Computed values

At the mBEEF level, Hf₃Cr₂In₃ (space group Immm) (FM spin arrangement) shows a net magnetic moment μ of 0.64 μB/atom. At the LDA level, alpha-N (space group Pa-3) (at 1.5 GPa) (remark: doubtful) shows a hole conductivity effective mass (directional harmonic mean) of 5.865 m₀. At the vdW-DF-C09 level, Ti₆InSn (space group Pmm2) shows an electronic density of states near the Fermi level (within about 0.2 eV) of 1.023 states/eV per atom. At the PBEsol level, AuHg₂GaS₄ (space group I4̄2m) shows an E_form of -0.30 eV atom⁻¹. At the MS0 level, Cs2KRbSe6 (space group Cm) shows an E_form of -0.94 eV atom⁻¹. According to r²SCAN, MgHgSe₂ (space group I4̄2d) has a calculated lowest direct bandgap of 1.214 eV. According to HSE06+D3, C₁₈H₂₂As₂O₄ (space group P1̄) has a calculated lowest direct bandgap of 3.637 eV. According to PET-MAD-S 1.6 (machine-learned potential), InGa4AlSb6 (space group Pmm2) has a Θ_D (elastic) of 237.6 K.